Within PBEsol, the (10-10) surface of Sc4Rh2CuZn in R-3m (6.6 Å film) is found to have a D(E) averaged from about 0.2 eV below to about 0.2 eV above E_F of 0.799 states/eV per atom. Within HSE06, a (001) slab of Ni2PtF8 (nickel platinum fluoride) in C2/m (4.2 Å thick layer) (remark: not the ground state) is found to have a mean nearest-neighbor separation of 1.933 Å, a geometric slab thickness excluding atomic radii of 2.356 Å and a shortest interatomic distance of 1.911 Å. Within r2SCAN, Ge1 Pb4 Se5 in I4 is found to have a lattice parameter a of 9.614 Å, a unit-cell parameter c of 6.156 Å, a density ρ of 7.567 g/cm³, a mean nearest-neighbor separation of 2.875 Å and a shortest interatomic distance of 2.534 Å. Within r²SCAN+SOC, neutral antisite Rh on the Cu sublattice (Rh_{Cu}) (site 2 of 3) in intermetallic Rh3Cu5 in R-3m (supercell of 32 atoms) is found to have a D(E) averaged from about 0.4 eV below to about 0.4 eV above E_F of 0.936 states/eV per atom.